First-principles data

compound	case	functional	remark	result
fluorine-terminated m-HfO2(-111) with a F surface density of 18.3 nm⁻²	ligand transfer F* + NbCl5 → Cl* + NbFCl4, which hands Cl to a top Hf atom (originally bonded to 5 F and 3 O), simulation cell with a 1.31 nm² cross-section parallel to the surface	r2SCAN+rVV10	not checked against measurements; the starting site has a lower form; the surface is metastable, as it has a lower form	energy of the most strongly bound state found (relative to the separated reactants) -1.11 eV
ZnF2(110) carrying one additional ZnF2 formula unit	ligand transfer F* + SiHCl(CH3)2 → Cl* + SiHF(CH3)2, which hands Cl to the added Zn atom (originally bonded to 5 F), simulation cell with a 1.65 nm² cross-section parallel to the surface	HSE06-D3(BJ)//r2SCAN+rVV10	not checked against measurements	energy of the most strongly bound state found (relative to the separated reactants) -1.74 eV
α-AlF3(11-20)	ligand transfer F* + HI → I* + HF, which hands I to a top Al atom (originally bonded to 5 F), 1.39 nm² cell	ωB97M-V//r2SCAN+rVV10	not checked against measurements	energy of the most strongly bound state found (relative to the separated reactants) -0.94 eV; reaction energy (from the most strongly bound state found to the separated products) 1.25 eV